First-principles data

According to DFT-PBEsol, the cadmium gadolinium platinum germanide CdGdPtGe2 (space group I-4m2) has a bulk modulus B of 107 GPa.